## a-In–Ga–Zn–O with cation ratio In:Ga:Zn = 2:1:3, Zn atom (bonded to 3 O; to 4 O without the defect; 1.61 Å from the defect) at an O vacancy (charge 0; the missing O was bonded to 2 In and 2 Zn; nearest metals Zn at 1.6 Å, In at 1.7 Å, In at 2.4 Å, Zn at 2.4 Å and Zn at 3.7 Å)
DFT (r2SCAN) results
remark: not checked against measurements; a learned potential made the glass; with the core hole its sign may differ
Zn 1s binding energy shift in the initial-state approximation, relative to the Zn mean in the pristine film: 0.53 eV
initial-state ΔBE(Zn 1s) vs. the same atom without the defect: 0.41 eV

## amorphous In-Ga-Zn oxide (In:Ga:Zn = 2:1:1), Zn atom (bonded to 4 O; 2.63 Å from the defect) at interstitial H (charge -1; as a hydroxyl; nearest metals Ga at 2.3 Å, Ga at 2.4 Å, Zn at 2.6 Å, Zn at 2.6 Å and Zn at 2.6 Å)
DFT (r2SCAN) results
remark: not checked against measurements; a learned potential made the glass; it may ionize in a larger cell; metals trap two of the electrons, and in HSE06 such forms are almost never as stable as charge +1; without the cell's charged background, about 0.2 eV higher per unit of positive charge; with the core hole its sign may differ
Zn 1s binding energy shift in the initial-state approximation, relative to the Zn mean in the pristine film: 0.00 eV
initial-state ΔBE(Zn 1s) vs. the same atom without the defect: 0.30 eV

## a-In–Ga–Zn–O with cation ratio In:Ga:Zn = 4:2:3, Zn atom (bonded to 4 O; 3.10 Å from the defect) at an O vacancy holding one H (charge -1; as H on metal; the missing O was bonded to 1 In, 1 Ga and 2 Zn; nearest metals Zn at 1.6 Å, In at 2.0 Å, In at 2.2 Å, Zn at 2.3 Å and Ga at 3.0 Å)
DFT (r2SCAN) results
remark: not checked against measurements; a learned potential made the glass; it may ionize in a larger cell; metals trap two of the electrons, and in HSE06 such forms are almost never as stable as charge +1; without the cell's charged background, about 0.2 eV higher per unit of positive charge; with the core hole its sign may differ
Zn 1s binding energy shift in the initial-state approximation, relative to the Zn mean in the pristine film: -0.15 eV
initial-state ΔBE(Zn 1s) vs. the same atom without the defect: -0.22 eV

## underdense amorphous InGaZnO4 of density 4.75 g/cm³, Zn atom (bonded to 4 O; 3.75 Å from the defect) at an O vacancy (charge +2; the missing O was bonded to 1 In, 1 Ga and 1 Zn; nearest metals In at 2.4 Å, Zn at 2.5 Å, Ga at 3.0 Å, Ga at 3.4 Å and Zn at 3.8 Å)
DFT (r2SCAN) results
remark: not checked against measurements; a learned potential made the glass; includes a lasting rearrangement of the glass; without the cell's charged background, about 0.2 eV higher per unit of positive charge; with the core hole its sign may differ
Zn 1s binding energy shift in the initial-state approximation, relative to the Zn mean in the pristine film: -0.28 eV
initial-state ΔBE(Zn 1s) vs. the same atom without the defect: -0.34 eV

## a-In–Ga–Zn–O with cation ratio In:Ga:Zn = 5:1:6, Zn atom (bonded to 5 O; 2.29 Å from the defect) at interstitial H (charge -1; as a hydroxyl; nearest metals Zn at 2.3 Å, Zn at 2.3 Å, Zn at 2.5 Å, In at 2.6 Å and Ga at 2.7 Å)
DFT (r2SCAN) results
remark: not checked against measurements; a learned potential made the glass; it may ionize in a larger cell; metals trap two of the electrons, and in HSE06 such forms are almost never as stable as charge +1; includes a lasting rearrangement of the glass; without the cell's charged background, about 0.2 eV higher per unit of positive charge; with the core hole its sign may differ
Zn 1s binding energy shift in the initial-state approximation, relative to the Zn mean in the pristine film: -0.37 eV
initial-state ΔBE(Zn 1s) vs. the same atom without the defect: -0.67 eV

## amorphous In-Ga-Zn oxide (In:Ga:Zn = 1:3:6), Zn atom (bonded to 3 O; to 4 O without the defect; 2.38 Å from the defect) at an O vacancy (charge +2; the missing O was bonded to 2 Ga and 2 Zn; nearest metals Zn at 2.4 Å, Ga at 2.4 Å, Zn at 2.5 Å, Ga at 3.0 Å and Zn at 3.1 Å)
DFT (r2SCAN) results
remark: not checked against measurements; a learned potential made the glass; without the cell's charged background, about 0.2 eV higher per unit of positive charge; with the core hole its sign may differ
Zn 1s binding energy shift in the initial-state approximation, relative to the Zn mean in the pristine film: 0.48 eV
initial-state ΔBE(Zn 1s) vs. the same atom without the defect: 0.80 eV

## a-In–Ga–Zn–O with cation ratio In:Ga:Zn = 1:2:1, Zn atom (bonded to 4 O; 2.46 Å from the defect) at an O vacancy holding two H (charge +2; as one H on metal and a hydroxyl; the missing O was bonded to 1 In, 2 Ga and 1 Zn; nearest metals Zn at 1.8 Å, In at 2.0 Å, Ga at 2.4 Å, Ga at 2.8 Å and Ga at 3.2 Å)
DFT (r2SCAN) results
remark: not checked against measurements; a learned potential made the glass; includes a lasting rearrangement of the glass; without the cell's charged background, about 0.2 eV higher per unit of positive charge; with the core hole its sign may differ
Zn 1s binding energy shift in the initial-state approximation, relative to the Zn mean in the pristine film: -0.02 eV
initial-state ΔBE(Zn 1s) vs. the same atom without the defect: 0.41 eV

## indium zinc oxide (amorphous, 1 In per 3 Zn), Zn atom (bonded to 4 O; 3.08 Å from the defect) at an O vacancy holding one H (charge +1; as H on metal; the missing O was bonded to 1 In and 3 Zn; nearest metals Zn at 1.7 Å, In at 2.1 Å, Zn at 2.2 Å, Zn at 2.5 Å and Zn at 3.1 Å)
DFT (r2SCAN) results
remark: not checked against measurements; a learned potential made the glass; without the cell's charged background, about 0.2 eV higher per unit of positive charge; with the core hole its sign may differ
Zn 1s binding energy shift in the initial-state approximation, relative to the Zn mean in the pristine film: 0.20 eV
initial-state ΔBE(Zn 1s) vs. the same atom without the defect: 0.04 eV